Calculations on Ag2 Au3 Ba1 Mg1 (C2) with r2SCAN+SOC yield a heat of formation of -0.44 eV per atom.

With OFR2, we obtain for In5 Li1 S4 Se4 (P-42m) a heat of formation of -0.74 eV per atom.

Calculations on Co2 Sn5 Y4 (C2/m) with hybrid DFT (HSE06) (remark: doubtful: it includes the strain energy of another functional's geometry) yield a heat of formation of -0.57 eV per atom.

With DFT (r2SCAN), we obtain for Mn2 Zr7 (C2/m) a heat of formation of 0.06 eV per atom.

With rev-vdW-DF2, we obtain for S2 Se2 Sn1 W1 (R3m) a heat of formation of -0.34 eV per atom.

Calculations on N2 Sn2 Ti1 Y3 (P3m1) with rev-vdW-DF2 (remark: doubtful: it includes the strain energy of another functional's geometry) yield a heat of formation of -1.23 eV per atom.

With SevenNet-l3i5 (machine-learned potential), we obtain for F1 Te1 Y1 (P4/nmm) a heat of formation of -2.54 eV per atom.

Calculations on Bi1 Hf1 O6 Sr2 (R3) with SevenNet-l3i5 (machine-learned potential) yield a heat of formation of -2.56 eV per atom.

With DFT (LDA), we obtain for As2NbTe3 (P-3m1) (remark: doubtful: it includes the strain energy of another functional's geometry) a heat of formation of 0.15 eV per atom.

Calculations on Ga1 Ni1 Pd2 (P4/mmm) with WC yield a heat of formation of -0.37 eV per atom.

With DFT-PBEsol, we obtain for Ag1 Cr3 O8 (C2/m) a heat of formation of -1.65 eV per atom.

With HSE06+D3(BJ), we obtain for Hf3 S5 Te1 (P3m1) (remark: doubtful: it includes the strain energy of another functional's geometry) a heat of formation of -1.70 eV per atom.

Calculations on Co1 Fe3 Ta4 (P4/mmm) with PET-OMat-S (machine-learned potential) yield a heat of formation of -0.15 eV per atom.

Calculations on MgHg4SeTe4 (Imm2) with DFT (r2SCAN) yield a heat of formation of -0.40 eV per atom.

With DFT-PBEsol, we obtain for Ba3 Ga4 Ge2 (C2/m) a heat of formation of -0.55 eV per atom.

Calculations on Ga1 Ge2 Li1 Rh4 (P4/mmm) with PET-OMat-S (machine-learned potential) yield a heat of formation of -0.59 eV per atom.

With DFT-PBEsol, we obtain for Ge1 Te3 Tl1 (P21/m) a heat of formation of 0.00 eV per atom.

Calculations on As2 Cu1 In3 S2 (P-4m2) with PET-MAD-S 1.6 (machine-learned potential) yield a heat of formation of -0.50 eV per atom.

With DFT-PBEsol, we obtain for SrCaW2O8 (I-4) a heat of formation of -2.70 eV per atom.

Calculations on URuSb2 (P4/nmm) with DFT (LDA) yield a heat of formation of -0.25 eV per atom.

Calculations on Bi2SbGaTe6 (R3m) with r2SCAN+D3(BJ)-ATM yield a heat of formation of -0.20 eV per atom.

Calculations on Bi2Ga2Te3S3 (Pm) with r2SCAN+D3(BJ) yield a heat of formation of -0.34 eV per atom.

Calculations on Ta3NiO8 (Cm) with hybrid DFT (HSE06) yield a heat of formation of -2.60 eV per atom.

With DFT (r2SCAN), we obtain for Ag1 La1 Se2 (R-3m) a heat of formation of -1.46 eV per atom.

With rev-vdW-DF2, we obtain for Cu1 Mg2 O4 Pb1 (Pmm2) a heat of formation of -1.64 eV per atom.

Calculations on Ga1 Ge3 Ru4 (R3) with TM (remark: doubtful: it includes the strain energy of another functional's geometry) yield a heat of formation of -0.40 eV per atom.

With r2SCAN+rVV10, we obtain for MoCrGaC (P-3m1) a heat of formation of -0.08 eV per atom.

With SevenNet-0 (machine-learned potential), we obtain for Zn3TlInSe6 (R3) a heat of formation of -0.55 eV per atom.

With DFT (r2SCAN), we obtain for Ag3 S4 Ti1 Tl1 (P-43m) a heat of formation of -0.67 eV per atom.

Calculations on NbCo4Ge5 (P4/mmm) with DFT (r2SCAN) (remark: doubtful: it includes the strain energy of another functional's geometry) yield a heat of formation of 0.06 eV per atom.

Calculations on Co1 Sc1 Si2 Ti1 (C2/m) with DFT-PBEsol yield a heat of formation of -0.86 eV per atom.

Calculations on Br2 Cs1 H1 (I4/mcm) with SG4 yield a heat of formation of -1.12 eV per atom.